DFT (r2SCAN) gives Ta at the (20-21)[1-210] symmetric tilt grain boundary in hcp Ru (one solute atom per 0.72 nm²) (remark: not checked against measurements; the host has moments that may be an artifact) a solute segregation energy at the as-cleaved fracture surface, no redistribution to more stable sites, relative to a substitutional site in bulk Ru (negative means attraction to the surface) of -0.34 eV.